Simulation summary

We ran transition-state theory on HSE06-D3(BJ)//r2SCAN+rVV10 with a ωB97M-V cluster correction on the etch step (*C)2(*CF)CF + HF(g) → (*C)(*CF)CF2 + *CH (HF breaking the C-C back bond) on C(100)-(2×1):F diamond with one F per dimer C (computational cell spanning 1.01 nm² in the surface plane) (remark: r2SCAN+rVV10 missed its lab check on barriers) and found that its log10 of the rate of crossing the barrier in s⁻¹ (from the gas at 1 Torr, per free site, 25 °C) is -121.3, its log10 of the rate of crossing the barrier in s⁻¹ (from the gas at 1 Torr, per free site, 250 °C) is -68.2 and its log10 of the rate of crossing the barrier in s⁻¹ (from the gas at 1 Torr, per free site, 600 °C) is -39.9.
When Ge(La)–v(La) in A-type La2O3 (charge state -2) is calculated with r²SCAN, the Bader charge of O (mean over 2 atoms 3.6 Å from the defect's centre) is -1.41 e, the Bader charge of O (mean over 2 atoms 4.3 Å from the defect's centre) is -1.40 e, the Bader charge of O (one atom 4.6 Å from the defect's centre) is -1.42 e, the Bader charge of O (one atom 4.9 Å from the defect's centre) is -1.37 e, the Bader charge of O (one atom 5.2 Å from the defect's centre) is -1.41 e and the Bader charge of La (one atom 5.9 Å from the defect's centre) is 2.07 e.
We ran PBEsol on Ga migration by the interstitial mechanism in BN (F-43m) (path: the lowest for long-range travel, charge +1) (remark: a rival form or path lies close; not checked against measurements) and found that its migration volume (positive if pressure raises the barrier) is 0.1 Å³, its slope of the migration barrier with tensile biaxial strain in the (001) plane (minimum over orientations) is -76 meV/%, its slope of the migration barrier with tensile biaxial strain in the (001) plane (maximum over orientations) is 114 meV/%, its slope of the migration barrier with tensile strain under uniaxial stress along [110] (minimum over orientations) is -291 meV/% and its slope of the migration barrier with tensile strain under uniaxial stress along [110] (maximum over orientations) is 238 meV/%.
We ran r2SCAN+rVV10 on the band of the bend of SiH bonded to three C (mixed with the motion of the slab's own bonds; skeletal bend at C bonded to four Si; the 3rd highest in wavenumber of 3 such; one mode per cell) at the reacting site after the step SiH4(g) → SiH3* + H* (at two bonded surface atoms (bare Si and bare C)) on SiC(11-20) (4H polytype, otherwise H-capped) (cell covering 1.1 square nanometres) (remark: not checked against measurements; the product may have lower forms; less sure, as it couples to atoms that were held) and found that its infrared intensity (per cell, field normal to the surface) is 1.1 km/mol.
When an O vacancy with added N near the interface of amorphous Al2O3 on amorphous InGa3Zn2O8 (0.3 Å into the amorphous InGa3Zn2O8 from interface 1) is calculated with HSE06 (remark: one site in one model; shallow levels aren't counted; the passivant doesn't stay bonded at the defect; a nearby site is lower; a lower state of another sort isn't counted; includes a wider rearrangement of the stack; a more oxidized form may be more stable; its depth differs with its charge), the stable charge with the Fermi level at the VBM of amorphous InGa3Zn2O8 is 5 e.
We ran r²SCAN on a Ga atom (bonded to 5 O; 3.76 Å from the defect) at an O vacancy holding one H (charge -1; as H on metal; the missing O was bonded to 2 In and 1 Ga; nearest metals In at 1.9 Å, In at 1.9 Å, Ga at 1.9 Å, In at 3.3 Å and Ga at 3.5 Å) in a-InGaO (In:Ga = 1:2) (remark: such values missed their lab check; a learned potential made the glass; metals trap two of the electrons, and in HSE06 such forms are almost never as stable as charge +1) and found that its quadrupole coupling C_Q of ⁷¹Ga is 21.5 MHz and its field-gradient asymmetry η is 0.20.
We ran r2SCAN on HSE06 geometries on Ga on Mg's site next to interstitial H in MgO (Fm-3m) (charge +1, spin 1/2, about C4v symmetry, nucleus: Mg with 6 O at 2.08 to 2.12 Å, 4.46 Å from the atom with the most spin, mean of 4 alike) (remark: this charge is never the stable one) and found that its quadrupole coupling eQVzz/h of ²⁵Mg is -1.09 MHz and its net spin on the atom (in its Voronoi cell) is 0.007 electrons.
We ran r²SCAN on InAs (F-43m) (in shear on (110) along [1-10], other stresses relaxed) and found that its stiffness of the softest long-wavelength acoustic wave (at 38.5% shear strain) is 1.8 GPa.
When the reaction Rh(acac)(cod)* → Rh(cod)* + acac* on Rh(211) (acac: acetylacetonate, cod: 1,5-cyclooctadiene) is calculated with optB88-vdW//rev-vdW-DF2 (remark: this method puts whole depositions too far uphill), the reaction energy (each species adsorbed separately) is -0.80 eV.
When the band of the Si-O stretch of OH bonded to Si (mixed with the motion of the slab's own bonds; 3 modes per cell) at the reacting site after the step O-H* + HfI4 → O-HfI3* + HI on hydroxylated (101) face of α-cristobalite SiO2 with 4.9 OH nm⁻² present as single silanols (cell covering 1.6 square nanometres) is calculated with PBEsol (remark: the product may have lower forms), the mean length of the stretching bonds is 1.631 Å.
When Cl on O's site next to interstitial O in α-Al2O3 (R-3c) (charge 0, spin 1/2, about C1 symmetry, nucleus: Cl with 4 Al at 2.16 to 2.31 Å, part of the defect, 3.12 Å from the atom with the most spin) is calculated with PBEsol on HSE06 geometries (remark: this charge is never the stable one), the quadrupole coupling eQVzz/h of ³⁵Cl is 13.1 MHz and the net spin on the atom (in its Voronoi cell) is -0.002 electrons.
When the Be(In) defect in bixbyite In2O3 (Ia-3) (charge 0, spin 1/2, on the In site with 6 O at a mean 2.19 Å, about C1 symmetry, nucleus: O with 4 In at 2.16 to 2.28 Å, 2.62 Å from the atom with the most spin) is calculated with r2SCAN on HSE06 geometries (remark: a lower, rearranged state exists), the quadrupole coupling eQVzz/h of ¹⁷O is -1.37 MHz and the net spin on the atom (in its Voronoi cell) is 0.126 electrons.